Computed values

Formula, Space group, Functional, Nearest-neighbour bond length d(Ta–Cr) [angstrom], Nearest-neighbour bond length d(Ta–W) [angstrom]
CrWTa₄, P4/mmm, r2SCAN, 2.71, 2.77